compound, space group, case, method, remark, result
carbon-doped oxide (SiCOH) with two CH3 for every three Si (amorphous Si₂₇C₁₈O₄₅H₅₄ model), -, "reaction Si-O + H2O → Si-OH + H-O of one molecule with one Si-O bond, for one representative 1.61 Å Si–O bond, attacked Si coordinated by 4 O, leaving O by 2 Si, Si–O–Si angle 145°", rev-vdW-DF2 on r2SCAN+rVV10 geometries, "barely checked against measurements; the glass is a bond-switching model; probably about 0.2 eV too low, to judge by coupled cluster on molecules", transition state energy E_TS (referenced to the free gas and pristine glass) 1.31 eV; ΔE‡ relative to the molecule's lowest minimum beside the bond 1.75 eV
anti-aligned PtS₂-on-H-MoTe₂ bilayer in the AbA BaC registry, -, "bottom-up stacking notation, uppercase anions, strained into a commensurate 1×1 cell", r2SCAN+rVV10, not checked against measurements, "energy of the valence band top at K measured from the vacuum level above -5.346 eV; layer-projected weight of the valence band maximum (VBM) on layer 1 from the bottom 99 %; layer-projected weight of the valence band maximum (VBM) on layer 2 from the bottom 1 %; CBM energy at 0.70 of the distance from Γ to K, referenced to the top-surface vacuum level -4.676 eV; CBM weight on layer 1 from the bottom 7 %; CBM weight on layer 2 from the bottom 93 %"
N_O defect in a-In-Zn-O (In/Zn = 2/1), -, "O site with Zn–O = 1.90 Å and In–O = 2.05, 2.08 Å before defect formation, E_F = E_CBM, chemical potentials from ½N₂ and ½O₂", DD-PBE0, "a learned potential made the glass; not checked against measurements, and a related check on crystals missed; one site in one model; includes a lasting rearrangement of the glass", ΔE_f (charge -1) 3.58 eV
bcc Mo Σ5 (310)[001] symmetrical tilt grain boundary with Si impurity, -, 0.78 nm² per solute atom, RPBE, only its sign in r2SCAN was checked against measurements, "solute-induced change in the work of separation per solute atom in the Rice-Wang model, solute staying where cleavage leaves it (negative = embrittling) -0.93 eV"
single gas-phase pair of neutral Al and V atoms, -, "lowest state found, referenced to the free atoms", scalar-relativistic r2SCAN, not checked against measurements; r2SCAN's free V atom has a configuration that isn't the lowest in CCSD(T), pair potential V(r) at r = 0.8 Å 163.3 eV; pair potential V(r) at r = 0.9 Å 106.1 eV; pair potential V(r) at r = 1 Å 67.19 eV; pair potential V(r) at r = 1.1 Å 42.33 eV; pair potential V(r) at r = 1.2 Å 27.14 eV; pair potential V(r) at r = 1.3 Å 17.62 eV
AlN, P6₃mc, "ordered Ga-for-Al substitution (1 per 2 Al sites), B4 (wurtzite) lattice, electrically neutral P3m1 cell of AlGaN₂, layered ordering with all-Ga (0001) planes, [-12-10] shear deformation on (10-10), all other stresses held at zero", r2SCAN meta-GGA, -, shear component of the Cauchy stress at an imposed shear strain of 1.4% 1.74 GPa; shear component of the Cauchy stress at an imposed shear strain of 3.5% 4.32 GPa; shear component of the Cauchy stress at an imposed shear strain of 7% 8.45 GPa; shear component of the Cauchy stress at an imposed shear strain of 10.5% 12.2 GPa; shear component of the Cauchy stress at an imposed shear strain of 14% 15.3 GPa; shear component of the Cauchy stress at an imposed shear strain of 17.5% 17.9 GPa
SiO2 on Si3N4 (model 2), -, N atom (bonded to 3 Si at 1.70 to 1.84 Å; 1.7 Å from the defect's centre; 1.3 Å into the amorphous Si3N4 from the interface) at a Si dangling bond (backed by three N) (charge +1; 2.5 Å into the amorphous Si3N4 from the interface) in a stack, PBEsol ΔSCF on HSE06 geometries, atoms' shifts narrowly missed their lab check; one small model of the interface, "N 1s binding energy shift relative to the average inside the defect-free amorphous Si₃N₄ 1.58 eV; initial-state term of the N 1s XPS chemical shift, measured from the mean peak position within the amorphous Si₃N₄ layer of the model without the defect 1.76 eV; ΔBE(N 1s), final-state component, w.r.t. avg. BE inside defect-free a-Si₃N₄ -0.18 eV"
"first transition structure for hydrolytic scission of the Si-O bond of SiF₃-OSi(OH)₃, a molecular model of SiO₂, in water", -, "3 further explicit waters, in pure water, associative path; at this point: Si-O forms", ωB97M-V/SMD//B3LYP-D4, -, Wiberg bond order between the central Si and the leaving O 0.76; charge of the central Si in Knizia's intrinsic atomic orbital scheme 2.08 e; IAO atomic charge on the departing O atom -1.03 e; Si-O Wiberg bond order (forming bond) 0.24
missing O atom near the interface of Al₂O₃ on In₀.₅Ga₀.₅As(001) terminated by cations, -, "5.8 Å into the amorphous Al2O3 from interface 2, the lower cation-terminated (001) face of In0.5Ga0.5As against Al2O3, at a site bonded to 3 Al", r2SCAN meta-GGA, one site in one model; shallow levels aren't counted; a nearby site is lower; a lower state of another sort isn't counted; a lower structure may be missing, stable charge state at the VBM of In₀.₅Ga₀.₅As 2 e; stable charge state at the CBM of In₀.₅Ga₀.₅As 1 e
bare Co(0001), -, "reaction MoCl5 → MoCl4* + Cl*, 0.84 nm² cell", r2SCAN+rVV10, not checked against measurements, "E(adsorbed products) − E(separated reactants), with the surface annealed -5.56 eV"
"Cu (111), bare", -, "reaction HfCl4 → HfCl3* + Cl* at a full inhibitor layer of methanesulfonic acid (bound by MeSO3H → CH3SO3* + ½ H2; 5.4 per nm²), surface cell area 1.48 nm²", rev-vdW-DF2//r2SCAN+rVV10, "not checked against measurements; the inhibitors move aside, over an unknown barrier; the reference layer relaxed to a lower form", E(adsorbed products) − E(separated reactants) -1.82 eV
diamond cubic Si, Fd-3m, interstitial Pt (Ptᵢ), DD-RSH-CAM, -, Pt–Si nearest-neighbour bond length for charge 0 2.38 Å
InGaZnO₄ in a low-density amorphous state at 4.75 g/cm³, -, "O atom (bonded to 3 In; to 4 In without the defect; 3.60 Å from the defect) at an O vacancy (charge 0; the missing O was bonded to 1 In, 1 Ga and 1 Zn; nearest metals In at 1.5 Å, Zn at 1.7 Å, Ga at 2.7 Å, Zn at 2.9 Å and Zn at 3.5 Å)", r2SCAN meta-GGA, not checked against measurements; a learned potential made the glass; includes a lasting rearrangement of the glass; with the core hole its sign may differ, initial-state O 1s core-level shift (CLS) from the mean O binding energy in the defect-free film -0.42 eV; initial-state ΔBE(O 1s) vs. the same atom without the defect -0.61 eV
HfZrO4, Pc, "W on Hf's site next to interstitial O, an ordered alloy, in its lowest form at each charge", DD-r2SCAN, the supercell may bias an open shell's anisotropy; not checked against measurements, "P_min (q = -1, E_F at VBM), lowest principal value of the elastic dipole tensor P_ij (P > 0 for expansion) 3.6 eV; elastic dipole P_mid (intermediate eigenvalue, positive for outward expansion of the crystal), charge -1, E_F = VBM 4.9 eV; elastic dipole tensor, max. principal value (q = -1, E_F at VBM, > 0 for expansion) 11.3 eV"
La-substituted wurtzite AlN (16.7% of all cation sites) with neighboring c-plane cation layers filled one by one, -, "mechanically free, Al₄₀La₈N₄₈ cell, homogeneous polarity inversion along the layered hexagonal pathway", DFT (PBEsol), the same calculation in r2SCAN+rVV10 missed its lab check; real films switch at far lower fields, "intrinsic coercive field from the maximum slope of the switching path, forward 31.4 MV/cm; intrinsic coercive field from the maximum slope of the switching path, backward 31.5 MV/cm"
gaseous GeBr4, -, name: germanium tetrabromide, ωB97M-V//ωB97X-D3(BJ), -, Br 4p character of the vertically ionized orbital 100 %; root-mean-square (RMS) radius of the orbital from which the electron is removed in vertical ionization 2.3 Å